Computed values

Crystal  Space group  Case  Functional  Remark  Result
Ni$_2$Si  Pnma, No. 62  argon hopping between interstitial positions, stable configuration: substitutional Ar on the Si sublattice plus the ejected Si atom  RPBE on rescaled r²SCAN geometries  not checked against measurements; the whole cell distorts with the interstitial, so it may depend much on the cell's size; the small cell strains the interstitial, raising its energy; the small cell strains the saddle, raising its energy; one hop wasn't confirmed by a DFT saddle, so a barrier may be higher; a lower path may have been missed; reaching this path from the most stable site may cost more  migration barrier for diffusion in three dimensions (without zero-point energy) 0.96 eV; migration barrier for diffusion in three dimensions (with zero-point energy from r2SCAN) 0.95 eV
combined attack of HF and H$_3$O⁺ on a Si(OH)$_3$-OSi(OSiH$_3$)$_3$ cluster representing SiO$_2$ with Si–O bond rupture in aqueous medium  -  associative route in 1 M pre-associated etchant with 3 extra explicit solvent waters  ωB97M-V/SMD//B3LYP-D4  this method missed its lab check; the change with temperature is unreliable  Gibbs energy barrier at 80 °C (largest rise from the reactants or any minimum reached first) 75.0 kJ/mol; log10 of the Eyring rate per bond in s⁻¹ (80 °C, 1 mol/L of preassociated etchant) 1.8
bare (111)-oriented Ir  -  band of the antisymmetric C-H stretch of CH2 bonded to C and Ir (one mode per cell) at the reacting site after the step Ru(EtCp)2 → C14H17Ru* + H* (Ru(EtCp)2 dissociates at a C-H bond of an ethyl's CH3), 1.0 nm² surface cell  DFT-PBEsol  not checked against measurements; the product may have lower forms  infrared intensity (per cell, field normal to the surface) 0.5 km/mol
orthorhombic Hf0.5Zr0.5O2(100) on amorphous SiO2  -  O vacancy (charge 0; 4.5 Å into the orthorhombic Hf0.5Zr0.5O2 from the interface; nearest its centre are Zr at 2.0 Å, Hf at 2.1 Å and Zr at 2.2 Å) in a stack  PBEsol on HSE06 geometries  atoms' shifts narrowly missed their lab check; one small model of the interface; the alloy is an ordered stand-in  initial-state Zr 3d binding-energy shift caused by the defect (one atom 2.0 Å from the defect's centre) 0.01 eV; initial-state Hf 4f binding-energy shift caused by the defect (one atom 2.1 Å from the defect's centre) -0.06 eV; initial-state Zr 3d binding-energy shift caused by the defect (one atom 2.2 Å from the defect's centre) -0.29 eV; initial-state O 1s binding-energy shift caused by the defect (one atom 2.5 Å from the defect's centre) 0.10 eV; initial-state O 1s binding-energy shift caused by the defect (one atom 2.7 Å from the defect's centre) 0.08 eV; initial-state O 1s binding-energy shift caused by the defect (mean over 2 atoms 2.8 Å from the defect's centre) 0.10 eV
α-As$_2$Te$_3$  C2/m, No. 12  Sr$_\text{As}$, 4i site, CN = 6 (Te), mean d = 2.87 Å  hybrid DFT (HSE06)  this charge state isn't settled  distance from the Sr atom to its nearest neighbour, Te (charge +1) 3.23 Å; displacement of the Sr atom from the lattice site (charge +1) 0.76 Å; distance from the Sr atom to its nearest neighbour, Te (charge -1) 3.16 Å; displacement of the Sr atom from the lattice site (charge -1) 0.19 Å
CuAu-I ordered In$_{0.5}$Ga$_{0.5}$As  P-4m2, No. 115  Au$_\text{Ga}$, alloy with ordered site occupancies, energetically preferred defect structure taken separately for each charge  hybrid DFT (HSE06)  the spin is unsure; not checked against measurements  lowest principal value of the elastic dipole (positive if it expands the crystal) (charge 0) -5.4 eV; middle principal value of the elastic dipole (positive if it expands the crystal) (charge 0) 3.9 eV; highest principal value of the elastic dipole (positive if it expands the crystal) (charge 0) 3.9 eV
diamond cubic Si  -  Al$_\text{Si}$-C$_\text{i}$ pair, net spin moment: 0 μB for charge +1, 1 μB for charge 0, metastable defect configuration for charge 0  hybrid DFT (HSE06)  it has rearranged away from the named sites; the same atoms are lower as another defect; such energies were too low in their lab check  vertical emission energy if radiative (electron capture at charge +1) 0.51 eV; vertical photoionization energy (electron release from charge 0) 0.61 eV; vertical emission energy if radiative (hole capture at charge 0) 0.53 eV; vertical photoionization energy (hole release from charge +1) 0.63 eV
NbBr$_5$ on Si-terminated NbSi$_2$(10-12) with a preadsorbed CH$_3$ density of 6.5 × 10¹⁴ cm⁻²  -  supercell area of 1.53 nm²  optB88-vdW//rev-vdW-DF2  the same calculation in rev-vdW-DF2 missed its lab check on clean surfaces; the surface itself rearranges; includes a transfer of charge that depends on the cell, and is probably overstated; it may split as it lands; an adsorbed state may be short-lived; may include a further rebuilding of the surface; it binds differently on the clean surface  change in adsorption energy from the clean surface (positive if weaker) 1.48 eV
InP  F-43m, No. 216  PKA on the In sublattice, PKA bonded to 4 P, 144-atom supercell, 0 K, recoil along [0.34 0.92 -1], 49° from the direction to a bonded neighbor, impact parameter 1.0 Å relative to the In atom 4.0 Å ahead  r²SCAN molecular dynamics  -  greatest kinetic energy of any other atom (after a recoil of 6.91 eV) 0.8 eV; greatest kinetic energy of any other atom (after a recoil of 8.29 eV) 1.2 eV; greatest kinetic energy of any other atom (after a recoil of 9.95 eV) 1.4 eV; greatest kinetic energy of any other atom (after a recoil of 11.9 eV) 1.7 eV; greatest kinetic energy of any other atom (after a recoil of 13.1 eV) 1.9 eV; greatest kinetic energy of any other atom (after a recoil of 14.3 eV) 2.2 eV
a-InGaZnO$_4$ surface at a coverage of 6.9 OH/nm²  -  band of the Si-N stretch of NH bonded to C and Si (mixed with the rock of SiH2 bonded to N and O; one mode per cell) at the reacting site before the step O-H* + O-SiH2(NHtBu)* → (O)2SiH2* + tBuNH2 (earlier: SiH2(NHtBu)2 binds at O-H and loses NHtBu as tBuNH2), 1.2 nm² surface cell  DFT-PBEsol  not checked against measurements; one small patch, and a learned potential made the glass; rough, from few k-points  infrared intensity (per cell, summed over both in-plane directions) 4.9 km/mol
amorphous In-Ga-O with In:Ga = 1:5  -  In atom (neighbours O at 2.11, 2.12, 2.16, 2.19 and 2.20 Å; nearest metal Ga at 3.18 Å), defect-free quenched configuration #7  LAK ΔSCF on r²SCAN geometries  not checked against measurements; a learned potential made the glass  core-level In 3d binding-energy shift (relative to its element's mean in the defect-free film) -0.08 eV
diffusion of the Ti self-interstitial along the coincidence interface of C54 TiSi2(001) with bcc Ta(110)  -  matched at 6:15 surface cells, rotated by 10.7°, Ta strained by 1.6% and 0.2%, with a the shortest axis and c the longest  DFT-PBEsol  the same calculation in r2SCAN missed its lab check; an idealized interface; a path might leave an antisite behind  migration barrier in the easiest direction minus the bulk's, plus the segregation energy -1.58 eV
wurtzite BeO  P63mc  B on Be's site next to F on O's site, in its lowest form at each charge  DFT (r2SCAN)  not checked against measurements  lowest principal value of the elastic dipole (positive if it expands the crystal) (charge -1, Fermi level at the valence band top) 3.7 eV; middle principal value of the elastic dipole (positive if it expands the crystal) (charge -1, Fermi level at the valence band top) 17.8 eV; highest principal value of the elastic dipole (positive if it expands the crystal) (charge -1, Fermi level at the valence band top) 23.3 eV
wurtzite AlN  P6$_3$mc, No. 186  S$_\text{N}$-Zr$_\text{Al}$ pair, charge +1, spin 1/2, about Cs symmetry, nucleus: Zr with 4 N at 2.04 to 2.42 Å and 1 S at 2.44 Å, part of the defect and with the most spin  hybrid DFT (HSE06)  hardly checked against measurements for such a metal; much of the isotropic part may be the PAW potential's error; the isotropic part is numerically unsure by about 3 MHz; the orbital term is left out, and may be large; the isotropic part lacks core polarization  principal ⁹¹Zr hyperfine value (smallest in size) 68.0 MHz; principal ⁹¹Zr hyperfine value (middle in size) 70.3 MHz; principal ⁹¹Zr hyperfine value (largest in size) 121 MHz
ZrB$_2$  P6/mmm, No. 191  cleavage along the (10-10) plane, AlB$_2$-type, cleaved between atomic layers 0.91 Å apart to give B- and Zr-terminated surfaces  DFT (r2SCAN)  r2SCAN probably overstates the clean faces' magnetism  traction (at a rigid opening of 0.15 Å) 29.1 GPa; traction (at a rigid opening of 0.3 Å) 45.2 GPa; traction (at a rigid opening of 0.45 Å) 52.5 GPa; traction (at a rigid opening of 0.6 Å) 54.0 GPa; traction (at a rigid opening of 0.8 Å) 50.7 GPa; traction (at a rigid opening of 1.05 Å) 42.2 GPa
the reaction MoO2(acac)2* + O* → MoO2(acac)* + CH3C(O)2CHC(CH3)O* on Mo(321) precovered with 7.8 O per nm²  -  1.67 nm² cell, acac: acetylacetonate  optB88-vdW//rev-vdW-DF2  the same calculation in rev-vdW-DF2 missed its lab check on clean surfaces' barriers; the clean surface was searched harder than the layer; only an estimate, as no saddle converged; it binds differently on the clean surface; the clean surface's cell may differ in width; the clean surface's value is doubtful  energy of the transition state less that on the clean surface, both relative to the gas 4.13 eV